r2SCAN+rVV10 with HSE06 band edges run on 1L ZrS₂/Ru(0001) interface (remark: the sheet didn't stay whole; this method failed a lab check: a barrier's change between two contacts, against spectra) finished: electron barrier height = 0.749 eV, hole barrier height = 1.24 eV
r2SCAN+rVV10 with HSE06 band edges run on MgS(100)/TlF(100) heterojunction finished: barrier height for holes going from MgS to TlF = 1.40 eV, barrier height for electrons going from TlF to MgS = 1.73 eV
r2SCAN+rVV10 run on BaO(100) on top of GdScO₃(100), coincidence cell 2 finished: separation work = 1.03 J/m^2, shortest interatomic distance across the interface = 2.18 Å, interfacial dipole shift = -2.05 eV
r2SCAN run on Ti4GeSi7 (I212121) finished: enthalpy of formation = -0.50 eV atom⁻¹
r2SCAN+rVV10 run on Zn₃P₂(100) on top of Si(100), coincidence cell 2 finished: separation work = 1.63 J/m^2, shortest interatomic distance across the interface = 2.30 Å, interfacial dipole shift = 0.0963 eV
r2SCAN+rVV10 run on TiRe(100) on top of WC(10-10), coincidence cell 3 finished: separation work = 6.23 J/m^2, shortest interatomic distance across the interface = 1.99 Å, work function of TiRe minus that of WC = -0.882 eV
r2SCAN+rVV10 with HSE06 band edges run on Cu₃TaSe₄(110)/Si(100) heterojunction, coincidence cell 3 finished: barrier height for holes going from Cu₃TaSe₄ to Si = -0.790 eV, barrier height for electrons going from Si to Cu₃TaSe₄ = 0.489 eV
r2SCAN+rVV10 with HSE06 band edges run on PbBi₂Te₄/In2Se3-tet bilayer finished: barrier height for electrons going from In₂Se₃-tet to PbBi₂Te₄ = -0.994 eV